{"formula": "Ca3Pd4Sb2", "sg": "C2/m, monoclinic", "xc": "DFT-r2SCAN", "V/N [Å³ per atom]": 23}
{"formula": "La4PtIn12", "sg": "Im-3m, cubic", "xc": "DFT-r2SCAN", "PDOS(EF) of lanthanum 5d orbitals per eV per atom of La": 0.30, "PDOS(EF) of lanthanum 4f orbitals per eV per atom of La": 0.078, "PDOS(EF) of platinum 5d orbitals per eV per atom of Pt": 0.10, "PDOS(EF) of indium 5s orbitals per eV per atom of In": 0.050, "PDOS(EF) of indium 5p orbitals per eV per atom of In": 0.14}
{"formula": "Zr2CrPd", "sg": "P4/mmm, tetragonal", "xc": "DFT-r2SCAN", "site-projected magnetic moment of Zr [μB]": -0.35, "site-projected magnetic moment of Cr [μB]": 2.31}
{"formula": "ScZrGe", "sg": "P-62m, hexagonal", "xc": "DFT-r2SCAN", "largest sphere-integrated spin magnetic moment [μB]": 0.44}
{"formula": "ScNi12B6", "sg": "R-3m, rhombohedral", "xc": "DFT-r2SCAN", "plasma energy ħω_p [eV]": 3.23, "vF,rms [×10⁵ m/s]": 2.86, "ρ0 × λ [×10⁻¹⁶ Ω m²]": 14.2, "min. plasma freq. [eV]": 3.14, "max. plasma freq. [eV]": 3.39, "product of resistivity and electron mean free path along the most favourable axis [×10⁻¹⁶ Ω m²]": 12.6}
{"formula": "Ca3BiP", "sg": "C2/m, monoclinic", "xc": "DFT-HSE06", "calculated VBM–CBM gap [eV]": 1.2}
{"formula": "Mg4Ni3Rh", "sg": "R-3m, rhombohedral", "xc": "DFT-r2SCAN", "reflectivity for light of wavelength 450 nm [%]": 46, "reflectivity for light of wavelength 550 nm [%]": 59, "reflectivity for light of wavelength 633 nm [%]": 67, "reflectivity for light of wavelength 650 nm [%]": 68}
{"formula": "C12H12AgN3O5", "sg": "P-1, triclinic", "xc": "r2SCAN+rVV10", "electron effective mass [m0]": 7.80}
{"formula": "CsPuMo2O8", "sg": "P-3m1, trigonal", "xc": "r2SCAN shifted to the HSE06 gap", "refractive index extrapolated to infinite wavelength": 1.84, "high-frequency relative permittivity": 3.37, "n(589 nm)": 1.92, "birefringence Δn at long wavelengths": 0.008, "optical birefringence at 589 nm": 0.051, "direct absorption edge (α = 1 μm⁻¹) [eV]": 2.70}
{"formula": "Na3Np3GeS8", "sg": "R-3m, rhombohedral", "xc": "DFT-r2SCAN", "magnetization [T]": 0.32}
{"formula": "KMg2AlF8", "sg": "C2/m, monoclinic", "xc": "DFT-r2SCAN", "formation energy [eV/atom]": -3.6}
{"formula": "TaClF8", "sg": "Pcca, orthorhombic", "xc": "r2SCAN+rVV10 shifted to the HSE06 gap", "direct absorption edge (α = 1 μm⁻¹) [eV]": 5.72, "calculated onset–gap separation (E_onset − E_gap) [eV]": 0.11, "direct absorption edge (α = 10 μm⁻¹) [eV]": 6.82, "optical absorption coefficient for vertical transitions at a wavelength of 589 nm [per μm]": 0.00, "theoretical maximum power conversion efficiency of a 0.5 μm thick solar cell from direct absorption [%]": 0.0}
{"formula": "CuAu3Al2", "sg": "C2/m, monoclinic", "xc": "DFT-r2SCAN", "L* (CIELAB colour)": 83, "CIELAB red-green coordinate a*": 1, "yellowness (b*)": 2, "colour coordinate C* (CIELAB)": 3}
{"formula": "NiZnSi", "sg": "Pnma, orthorhombic", "xc": "DFT-r2SCAN", "occupation n_3d per Ni atom": 9.0, "centre of gravity of the occupied Ni 3d states with respect to the Fermi energy [eV]": -2.76, "occupation n_3d per Zn atom": 10, "centre of gravity of the occupied Zn 3d states with respect to the Fermi energy [eV]": -7.88, "occupation n_3p per Si atom": 3.4, "centre of gravity of the occupied Si 3p states with respect to the Fermi energy [eV]": -4.79}
{"formula": "Pr5O4(TeO3)2Br3", "sg": "C2/m", "xc": "r2SCAN shifted to the HSE06 gap", "refractive index (589 nm, 25° from c)": 2.00, "refractive index along the b axis at 589 nm": 2.06, "589 nm refractive index along an indicatrix axis inclined at 22° to a": 2.09}
{"formula": "TlAg3ZrTe4", "sg": "P-43m, cubic", "xc": "r2SCAN+rVV10 shifted to the HSE06 gap", "optical absorption coefficient for vertical transitions at a wavelength of 589 nm [per μm]": 0.00, "theoretical maximum power conversion efficiency of a 0.5 μm thick solar cell from direct absorption [%]": 8.6}